DFT results

compound, space group, case, theory, remark, result
gas-phase dissociation CF3CH=CHF → CF3 + CHF=CH, -, "parent molecule: (E)-1,3,3,3-tetrafluoropropene", r2SCAN-D4//ωB97X-D3(BJ), not checked against measurements, 0 K bond dissociation energy 4.43 eV
α-cristobalite SiO2(101) with 4.9 Si-H per nm², -, "etch step (*O)3SiH + H2O(g) → (*O)3Si(OH) + H2(g) (H2O replacing H), 1.63 nm² cell", HSE06-D3(BJ)//r2SCAN+rVV10, not checked against measurements, E_ads of the reactant (negative if bound) -0.21 eV; reaction energy from separated reactants to separated products -0.94 eV; final-state energy relative to the separated reactants (products still adsorbed) -1.01 eV; desorption energy of the gas-phase product 0.08 eV
gaseous Ir(CO)3(NO), -, name: tricarbonyl(nitrosyl)iridium, ωB97X-D3(BJ), -, center-to-ligand Ir-C separation 1.954 Å; distance between the iridium and nitrogen atoms 1.779 Å; bond angle ∠(C–Ir–C) 98 degrees; smallest carbon–iridium–nitrogen angle 119 degrees; largest ∠C–Ir–N 120 degrees
amorphous HfO2 with 6.7 OH per nm², -, "reaction O-H* + AlMe2(OiPr) → O-AlMe2* + iPrOH (AlMe2(OiPr) = isopropoxodimethylaluminium), 1.19 nm² cell", rev-vdW-DF2//r2SCAN+rVV10, r2SCAN+rVV10 missed its lab check on barriers; one patch of a glass that a learned potential made, TS energy relative to separated reactants -2.00 eV
trigonal Ta₂N, P-31m, "Si substitutional on Ta, chemical-potential range limited by precipitation of the pure elements or by vacancies forming spontaneously, without other compounds as competing phases", PBEsol on r2SCAN geometries, not checked against measurements, "solution energy of Si under Ta-rich conditions, relative to bulk Si 2.78 eV; solution energy of Si under N-rich conditions, relative to bulk Si 1.19 eV"
isolated neutral He–Mn atom pair, -, energetically lowest electronic state obtained, scalar-relativistic r2SCAN, -, highest occupied molecular orbital energy at a separation of 0.25 Å -3.23 eV; highest occupied molecular orbital energy at a separation of 0.3 Å -3.11 eV; highest occupied molecular orbital energy at a separation of 0.35 Å -4.30 eV; highest occupied molecular orbital energy at a separation of 0.4 Å -4.68 eV; highest occupied molecular orbital energy at a separation of 0.45 Å -5.03 eV; highest occupied molecular orbital energy at a separation of 0.5 Å -5.24 eV
gas-phase dissociation SiH3(iPr) → SiH2(iPr) + H, -, -, ωB97M-V//ωB97X-D3(BJ), not checked against measurements, 0 K bond dissociation energy 3.96 eV
gas-phase reaction MoO2Cl2(SMe2) → MoO2Cl2 + Me2S, -, -, ωB97M(2)//PBE0-D3(BJ), this method missed its lab check, DH_298 (bond dissociation enthalpy) 58.6 kJ/mol
polar Pca2₁ Hf₀.₅Zr₀.₅O₂ with cation-site Gd and anion-site F fractions of 6.25% and 3.12% respectively, -, "0 GPa, one Hf₁₅Zr₁₅Gd₂O₆₂F₂ quasirandom supercell, spatially uniform +P to −P switching, tetragonal pathway", r2SCAN meta-GGA, not checked against measurements, "polarization reversal barrier 57.2 meV per formula unit; total energy change on polarization reversal with the dopant configuration frozen 13.5 meV per formula unit; ferroelectric polarization P_s along c, half of the total reversal 2P_s 48.2 μC/cm²"
amorphous In-Ga-Zn oxide (In:Ga:Zn = 10:1:1), -, "O atom (bonded to 3 In at 2.06 to 2.11 Å), defect-free, quenched sample 2", r2SCAN with semicore states, such values missed their lab check; a learned potential made the glass, C_Q(¹⁷O) 6.13 MHz
the gas-phase dissociative ionization e⁻ + CHF2 → CF2 + H⁺ + 2 e⁻, -, -, B2GP-PLYP-D3(BJ)//ωB97X-D3(BJ), not checked against measurements, thermodynamic threshold energy at 0 K 16.35 eV
NbCl5 adsorbed on bare Co(0001), -, "coverage 1.19 per nm², intact", r2SCAN+rVV10, -, "adsorption-induced deformation energy of the surface 0.25 eV; adsorbate distortion energy 2.95 eV; interaction energy (E_int) of the distorted fragments, adsorbate and surface -6.83 eV; E_c^nl contribution to E_ads -0.91 eV; ZPE change on adsorption -0.01 eV; ω_max of the adsorbate (harmonic) 364 cm⁻¹"